Calculated properties

At the r²SCAN+rVV10 level, RbAuUSeS2 [Cmcm] shows an electron m* (∥ a) of 2.0 m_e and an electron effective mass m_e* along the c direction of 2.8 m_e.